Calculated properties

Calculations on a (11-20)-oriented surface of In$_{2}$AlSb$_{3}$ (space group #156) (9.0 Å film) with DFT-PBE yield an electron affinity χ of 3.9 eV.